- (101) surface of α-cristobalite SiO₂ with a single-silanol density of 4.9 nm⁻², etch step (*O)2(*S)SiF + HF(g) + NH3(g) → (*O)2SiF2 + *SH + NH3(g) (HF breaking the Si-S back bond, with NH3 as the proton's relay; S in place of one of the site's O neighbours), simulation box with 1.63 nm² in-plane area: HSE06-D3(BJ)//r2SCAN+rVV10 (remark: not checked against measurements; a proton is already shared or passed in the adsorbed state) co-adsorption energy of both molecules before reaction (negative if bound) -1.62 eV